Si2N2O (space group Cmc21), Co on Si's site, charge -2, spin 3/2, about C1 symmetry by PBEsol on HSE06 geometries => integrated spin density summed over all Co sites 2.45 electrons, integrated spin density summed over all N sites 0.32 electrons, integrated spin density summed over all O sites 0.14 electrons, integrated spin density summed over all Si sites 0.08 electrons